Within r2SCAN, Te diffusion along the Σ9 (221)[1-10] symmetric tilt grain boundary in fcc Ag (remark: this method missed its lab check) is found to have a relative energy of substitutional Te, referenced to the most stable Te state there of 0.00 eV, an energy of the Te_Ag–v_Ag pair above the most favourable Te configuration there of 0.12 eV and an interstitial or interstitialcy Te defect energy, with the most stable Te state there as zero of 0.71 eV.